Within PBEsol, Pt3Ge (I4/mcm) (at 9 GPa) is found to have an a-axis lattice constant of 5.426 Å, a unit-cell parameter c of 7.888 Å, a calculated density of 18.82 g/cm³ and an average nearest-neighbor distance ⟨dNN⟩ of 2.542 Å.
Within HSE06, MgAg2SnSe4 (I-42m, #121) ((110) biaxial strain, ε∥ = +1.5%, ε⊥ = 0) is found to have an average nearest-neighbor distance ⟨dNN⟩ of 2.603 Å, a d_min(Se–first shell) of 2.562 Å and a distance from Se to its farthest first-shell neighbor of 2.696 Å.